{"formula": "elemental ruthenium", "sg": "P63/mmc", "case": "pair of substitutional titanium (replacing ruthenium) and interstitial boron atoms, 96-site supercell", "xc": "r²SCAN", "pair separation r(Ti–B) for the most stable structure identified [Å]": 2.12}